DFT results

Crystal & System & Theory & Remark & Core-level Hf 4f7/2 binding energy (from the vacuum level of the adsorbate-free surface, calibrated to one measured line) [eV] \\
\hline
fluorinated monoclinic HfO2(-111), with 18.3 F per nm² & surface Hf atom (bonded to 3 O and 4 F, and to C of the adsorbate; 2.2 Å below the adsorbate-free surface's top heavy atom) beside intact adsorbed InMe3, coverage 0.76 per nm² & HSE06 ΔSCF on r2SCAN+rVV10 geometries & its lab check passed, but had no case like this; the surface is metastable, as it has a lower form; partly dissociated, with a bond stretched by over 18%; its calibration, in a metal, may not carry over; at best metastable, as a reacted form is lower; a bond of the surface opens; less sure for a transition metal in a compound & 24.35 \\